β-Ga₂O₃, C at the O position next to C at the O position by DFT-HSE06 (remark: C_O–C_O(+4) may not be converged; the host may rearrange around C_O–C_O(+4)) -> (4+/2+) level relative to the valence band maximum 1.65 eV, (4+/2+) level's depth below the conduction band minimum 2.53 eV